First-principles data

Task: estimate the r2SCAN+rVV10 shifted to the HSE06 gap result for AgBiGe₂Se₆ in C2/c.
Answer: refractive index along the b axis at 589 nm 3.70, principal refractive index at 589 nm (51° from a) 3.81 and index of refraction at 589 nm for light polarized 35° from the c-axis 4.11